NaAg2AsO4 (space group I-42m), (100) surface, 9.9 Å film by r2SCAN+D3(BJ)-ATM => electron affinity 4.75 eV
trigonal Fe1 I1 Na1 O6(11-20) (space group P312, No. 149), 10.0 Å film by r2SCAN => electron affinity 6.41 eV